Calculated properties

r2SCAN+rVV10 predicts that the (110) C₆H₈CdN₁₀O₄ surface (C2/c) (H termination above N) has an occupied surface-state energy relative to the VBM of 0.35 eV, a lowest empty surface level below the bottom of the conduction band of 0.17 eV and an average surface stress (fxx + fyy)/2 (positive in tension) of 0.2 N/m.
r2SCAN+rVV10 with HSE06 band edges gives fluorine on the tellurium site in Mg₂TeSe (P3m1) (growth conditions most conducive to defect formation) (remark: further charges may be stable) an energy of defect formation with the Fermi level at the gap centre of 0.68 eV.